DFT results

Q: What does PET-OMat-S (machine-learned potential) give for the (11-20) surface of TiNb3C2N2 (P-6m2) (6.1 Å film)?
A: The surface energy is 2.58 J m-2.

Task: estimate the PET-OMAD-S (machine-learned potential) result for a trirutile MgTa2O6(001) slab (18.4 Å film).
Answer: surface energy 2.23 J m-2